1. IrW$_{3}$O$_{8}$ in No. 71: r2SCAN meta-GGA (remark: doubtful: the cell and its end members may not have kept one structure) energy of mixing from IrO2 and WO2 in the P42/mnm structure 5.968 meV/atom